Calculated properties

Crystal & System & Method & Remark & Total IR intensity of their stretching modes before the reaction step (electric field normal to the surface) [km/mol] \\
\hline
Si(001)-2×1 with adsorbed H on all spectator sites & cell's unreacted Ge-H bonds (1, held in place) around the step GeH3* → GeH* + H2(g) (at the two atoms of one dimer (Ge-GeH3 and Ge-H)), 2.4 nm² cell & PBEsol Born charges & not checked against measurements; rough, from few k-points & 18 \\